First-principles data

ordered Al0.75Ga0.25N [P6_3mc, #186] | PET-MAD-S 1.6+D3(BJ) (machine-learned potential) | energy of mixing from GaN and AlN in the P63mc structure: -0.241 meV/atom